Simulation summary

crystal, method, remark, adatom jump rate per path on the terrace at 250 °C [s⁻¹], adatom jump rate per path on the terrace at 400 °C [s⁻¹]
"Ag/Re(0001) (single adatom, B step, triangular microfacet)", transition-state theory on PBEsol with r2SCAN+rVV10's prefactor, "the same calculation in r2SCAN+rVV10 missed its lab check on barriers; only a scale, as the barrier is under 3 kT", 1.3e+11, 2.2e+11